Calculated properties

MgZn3STe3 in Pmm2, No. 25 by SevenNet-0 (machine-learned potential) -> heat of formation -0.7 eV atom⁻¹
YGaBAs3 in C2221, No. 20 by r2SCAN meta-GGA -> heat of formation -0.2 eV atom⁻¹
Cu2GaAlS4 in I-4, No. 82 by r2SCAN meta-GGA -> heat of formation -0.9 eV atom⁻¹
CsScS2 in P-3m1, No. 164 by DFT (PBEsol) -> heat of formation -1.7 eV atom⁻¹
Zn2Si in Fm-3m, No. 225 by DFT-LDA -> heat of formation 0.1 eV atom⁻¹
KNaAl2Po3Te in C2, No. 5 by DFT (PBEsol) -> heat of formation -0.5 eV atom⁻¹
CdYAuGa in F-43m by r2SCAN meta-GGA -> heat of formation -0.6 eV atom⁻¹
Au3BiS4 in I-42m, No. 121 by PBEsol+D3 (remark: doubtful: it includes the strain energy of another functional's geometry) -> heat of formation 0.0 eV atom⁻¹
IrRh2Te3S6 in C2/m, No. 12 by HSE06 hybrid DFT -> heat of formation -0.4 eV atom⁻¹
Hf5BN4 in I4/m by r2SCAN meta-GGA -> heat of formation -1.7 eV atom⁻¹
Ga4TeSe2S in Cm, No. 8 by r2SCAN+rVV10 -> heat of formation -0.6 eV atom⁻¹
Rb2KPdCl6 in I4/m, No. 87 by vdW-DF3-opt1 -> heat of formation -1.5 eV atom⁻¹
CsPdI3 in C2/m by rSCAN (remark: doubtful: it includes the strain energy of another functional's geometry) -> heat of formation -1.0 eV atom⁻¹
Sr2PbS4 in P21/m, No. 11 by DFT (PBEsol) -> heat of formation -1.2 eV atom⁻¹
CaCu2Al3 in P6/mmm, No. 191 by HSE06 hybrid DFT (remark: doubtful: it includes the strain energy of another functional's geometry) -> heat of formation -0.3 eV atom⁻¹
In2AlPTe3 in Cm, No. 8 by vdW-DF3-opt1 -> heat of formation -0.3 eV atom⁻¹